Compound	Case	Functional	Remark	Minimum energy thermochemically required for the reaction at 0 K [eV]
the gas-phase dissociative ionization e⁻ + Nb(NtBu) → Nb + NtBu⁺ (rearranged) + 2 e⁻	-	r2SCAN-D4//ωB97X-D3(BJ)	not checked against measurements	10.98
gas-phase dissociative ionization e⁻ + VO(OMe)2 → V(OMe)2 + O⁺ + 2 e⁻	-	B2GP-PLYP-D3(BJ)//ωB97X-D3(BJ)	not checked against measurements	19.93
reaction SiCl<sub>2</sub>I(g) + e⁻ → SiCl<sub>2</sub>(g) + I⁻(g)	-	B2GP-PLYP-D3(BJ)//ωB97X-D3(BJ)	not checked against measurements	-1.46
the gas-phase dissociative ionization e⁻ + SrO → Sr⁺ + O + 2 e⁻	-	ωB97M-V//ωB97X-D3(BJ)	not checked against measurements	9.77
gas-phase ion-pair formation e⁻ + nPrCOOH → CH3CH2CH2CO⁺ + OH⁻ + e⁻	parent molecule: butyric acid	PBE0-D3(BJ)//ωB97X-D3(BJ)	not checked against measurements	9.72
gas-phase dissociative ionization e⁻ + InMe(acac) → InMe⁺ + acac + 2 e⁻	acac: acetylacetonato	B2GP-PLYP-D3(BJ)//ωB97X-D3(BJ)	not checked against measurements	9.80
dissociative ionization of gaseous Co(CO)<sub>2</sub>(NO)(NH<sub>3</sub>) by electron impact to give Co(CO)(NO)(NH<sub>3</sub>) + CO⁺ + 2 e⁻	-	PBE0-D3(BJ)//ωB97X-D3(BJ)	not checked against measurements	15.25
gas-phase dissociative ionization e⁻ + BMe2(SiCl3) → BMe2 + SiCl3⁺ + 2 e⁻	-	ωB97M-V//ωB97X-D3(BJ)	not checked against measurements	11.66
gas-phase dissociative ionization e⁻ + Ti(NMe2)(OH)2 → Ti(NMe2)(OH) + OH⁺ + 2 e⁻	-	r2SCAN-D4//ωB97X-D3(BJ)	not checked against measurements	18.25
the gas-phase ion-pair formation e⁻ + SiH3(NMe2) → SiH2(NMe2)⁺ + H⁻ + e⁻	-	PBE0-D3(BJ)//ωB97X-D3(BJ)	not checked against measurements	9.35
gas-phase dissociative ionization e⁻ + PhNHMe → C7H8N⁺ (SMILES C[N]c1ccccc1) + H + 2 e⁻	parent molecule: N-methylaniline	B2GP-PLYP-D3(BJ)//ωB97X-D3(BJ)	this method's mean absolute error is over its lab check's limit	11.28
the gas-phase dissociative electron attachment e⁻ + CCl2BrI → CClBrI⁻ + Cl	-	B2GP-PLYP-D3(BJ)//ωB97X-D3(BJ)	not checked against measurements	0.60
the gas-phase dissociative ionization e⁻ + FeI → Fe⁺ + I + 2 e⁻	-	PBE0-D3(BJ)//ωB97X-D3(BJ)	not checked against measurements; includes a large, rough spin-orbit shift; a ground state's spin is unsure	10.08
the gas-phase dissociative electron attachment e⁻ + ZrCl3(StBu) → ZrCl2(StBu) + Cl⁻	-	B2GP-PLYP-D3(BJ)//ωB97X-D3(BJ)	not checked against measurements	1.59
dissociative ionization of gas-phase MoSF by electron impact to give MoF⁺ + S + 2e⁻	-	ωB97M-V//ωB97X-D3(BJ)	not checked against measurements; unsure, as CCSD(T) disagrees	12.30
dissociative ionization of gas-phase CuCl(C<sub>2</sub>H<sub>4</sub>) by electron impact to give Cu(C<sub>2</sub>H<sub>4</sub>)⁺ + Cl + 2e⁻	-	PBE0-D3(BJ)//ωB97X-D3(BJ)	not checked against measurements	11.02
Br atom elimination from TaClBr upon gas-phase electron capture to leave the TaCl⁻ anion	-	CCSD(T)//ωB97X-D3(BJ)	not checked against measurements; includes a large, rough spin-orbit shift; a ground state's spin is unsure	3.18
gas-phase dissociative ionization e⁻ + SiMe2(OH) → SiMe(OH)⁺ + CH3 + 2 e⁻	-	r2SCAN-D4//ωB97X-D3(BJ)	not checked against measurements	10.24
ion-pair production in the gas phase (e + ZnFCl → ZnF⁺ + Cl⁻ + e)	-	r2SCAN-D4//ωB97X-D3(BJ)	not checked against measurements	10.44
the gas-phase dissociative ionization e⁻ + GeCl(NH2)2 → Ge(NH2)2 + Cl⁺ + 2 e⁻	-	PBE0-D3(BJ)//ωB97X-D3(BJ)	not checked against measurements	15.11
the gas-phase dissociative electron attachment e⁻ + MgCp(NHMe) → MgCp + NHMe⁻	-	r2SCAN-D4//ωB97X-D3(BJ)	not checked against measurements	2.63
gas-phase dissociative ionization e⁻ + BMe2(AsH3) → BMe2⁺ + AsH3 + 2 e⁻	-	CCSD(T)//ωB97X-D3(BJ)	not checked against measurements; the neutral has a lower form	6.53
the gas-phase dissociative ionization e⁻ + HNO3 → HONO⁺ + O + 2 e⁻	parent molecule: nitric acid	PBE0-D3(BJ)//ωB97X-D3(BJ)	-	14.00
the gas-phase dissociative ionization e⁻ + Cu(nacnac)(PH3) → Cu(PH3)⁺ + nacnac + 2 e⁻	nacnac: N,N'-dimethyl-2,4-pentanediiminato	r2SCAN-D4//ωB97X-D3(BJ)	not checked against measurements	10.38
gas-phase ion-pair formation e⁻ + MoCl3(PMe3)2 → MoCl2(PMe3)2⁺ + Cl⁻ + e⁻	-	B2GP-PLYP-D3(BJ)//ωB97X-D3(BJ)	not checked against measurements; a ground state's spin is unsure	6.03
dissociative ionization of gaseous GaCl(NH<sub>2</sub>)<sub>2</sub> by electron impact to give GaCl(NH<sub>2</sub>) + NH<sub>2</sub>⁺ + 2 e⁻	-	ωB97M-V//ωB97X-D3(BJ)	not checked against measurements	14.87
gas-phase ion-pair formation e⁻ + SnH2(PMe3) → SnH(PMe3)⁺ + H⁻ + e⁻	-	B2GP-PLYP-D3(BJ)//ωB97X-D3(BJ)	not checked against measurements	7.92
gas-phase dissociative ionization e⁻ + InMe2(NEt2) → InMe(NEt2)⁺ + CH3 + 2 e⁻	-	PBE0-D3(BJ)//ωB97X-D3(BJ)	not checked against measurements	8.27
the gas-phase ion-pair formation e⁻ + BrF2 → BrF⁺ + F⁻ + e⁻	-	B2GP-PLYP-D3(BJ)//ωB97X-D3(BJ)	not checked against measurements	9.51
gas-phase dissociative electron attachment e⁻ + BMe3(NH3) → BMe2(NH3) + CH3⁻	-	B2GP-PLYP-D3(BJ)//ωB97X-D3(BJ)	not checked against measurements	4.10
the gas-phase dissociative ionization e⁻ + CpH → C5H5 (SMILES [C]1=CCC=C1) + H⁺ + 2 e⁻	parent molecule: cyclopentadiene	PBE0-D3(BJ)//ωB97X-D3(BJ)	-	18.43
the gas-phase dissociative electron attachment e⁻ + RhCl2(OH) → RhCl2 + OH⁻	-	B2GP-PLYP-D3(BJ)//ωB97X-D3(BJ)	not checked against measurements; a ground state's spin is unsure	0.66